Simulation summary

* ZnO (space group P63mc) with 1.39% F occupancy of the O sites (5.9×10²⁰ F atoms per cm³), periodic dopants in the neutral charge state, lattice vectors of the r2SCAN-relaxed undoped host, spin-orbit effects omitted: TASK on r2SCAN geometries (remark: not checked against measurements) height of the Fermi level above the conduction band bottom 0.785 eV
* bare NiAl(110), Al atom (bonded to 2 C and Cl, and to Ni of the surface) of intact adsorbed AlMe2Cl, coverage 1.08 per nm²: r2SCAN ΔSCF on r2SCAN+rVV10 geometries (remark: its lab check passed, but had no case like this) XPS chemical shift of Al 2p3/2 from the substrate component 0.07 eV, ΔBE_initial(Al 2p3/2) vs. substrate peak -0.50 eV, final-state component of the Al 2p3/2 CLS (referenced to the substrate line) 0.57 eV
* gas-phase dissociative electron attachment e⁻ + Ru(PhEt)(cod) → Ru(cod)⁻ + PhEt, PhEt: ethylbenzene, cod: 1,5-cyclooctadiene: B2GP-PLYP-D3(BJ)//ωB97X-D3(BJ) (remark: not checked against measurements) thermodynamic threshold energy at 0 K 2.86 eV
* otherwise H-terminated Si(001)-(2×1), reaction AlCl3(g) → AlCl2* + Cl* (dissociative adsorption) at the two atoms of one dimer (bare Si and bare Si), simulation box cross-sectional area: 2.36 nm2: r2SCAN+rVV10 (remark: the saddle may be that of another motion) TS bond length of the new Al-Si bond 2.41 Å, TS bond length of the new Cl-Si bond 2.10 Å, saddle-point distance R(Al···Cl) of the bond broken in the reaction 3.62 Å
* β-Si3N4(0001), surface coverage 6.0 NH2 nm⁻² and 6.0 NH nm⁻², reaction N-Si(SiCl3)Cl2* + NH3 → N-Si(SiCl3)Cl(NH2)* + HCl (co-reactant's ligand exchange; following N-H* + Si2Cl6 → N-Si(SiCl3)Cl2* + HCl; the grafted Si is bonded to one NH of the surface; SiCl3 = trichlorosilyl), slab model with a 1.50 nm² lateral cell: RPBE//r2SCAN+rVV10 (remark: not checked against measurements) E_ads before reaction (negative = bound) 0.12 eV, energy change on going from the separated reactants to the separated products 0.44 eV, energy change from the separated reactants to the separated products, at the energetically preferred site found 0.25 eV, pre-desorption reaction energy, from separated reactants to adsorbed products 0.41 eV, E_des (product) 0.03 eV
* 2H-WSe2 (P63/mmc) with a substitutional As_Se density of 5.0×10²⁰ cm⁻³ (1.56% of the Se sublattice), layered bulk crystal, periodic neutral dopants, pristine r2SCAN+rVV10 cell, no SOC: TASK on r2SCAN+rVV10 geometries (remark: the same calculation in HSE06 missed its lab check; the sampled k-points may miss some valleys) optical m* for p-type carriers 0.875 mₑ, unscreened plasma frequency 0.891 eV
* rutile TiO2, (101) film strained 25% of the way to the lattice of MoO2, space group P1, the ideal rutile cell's axes: PBEsol (remark: not checked against measurements; its symmetry isn't settled) cell parameter a 4.600 Å, unit cell parameter b 4.656 Å, lattice parameter c 2.933 Å, formula unit volume Vfu 31.41 Å3, largest departure of a unit-cell angle from 90° 0.7 deg
* TaCl5 on θ = 0.25 ML O (fcc hollows, 2×2) on Ir(111), molecular adsorption, coverage 0.98 nm⁻²: vdW-DF2 (remark: at best metastable, as a reacted form is lower in r2SCAN+rVV10; a bond of the surface opens) shortest Ta-O bond length between adsorbate and surface 1.85 Å